DFT results

At the r2SCAN level, NaAc2SbO6 (P21/c) shows a V/N of 14.5 Å³ per atom.